DFT results

1. (110) Cd4O3Te surface (space group P-43m): r2SCAN surface energy 0.3 J/m²
2. Ag3NiNbO5 (space group P1): r2SCAN+U volume 13 Å³ per atom
3. Ga3S4 (space group C2/m): r2SCAN+rVV10 energy of formation -0.8 eV per atom
4. VWSi2 (space group Pm): r2SCAN volume 14 Å³ per atom